Calculated properties

When a superlattice of alternating (100) layers of anatase TiO2 and SnO2 (2:2 cation layers per repeat, no external stress) is calculated with HSE06 on r2SCAN+rVV10 geometries (remark: not checked against measurements), the energy relative to 0.5 anatase TiO2 + 0.5 rutile SnO2 is 172.2 meV per formula unit.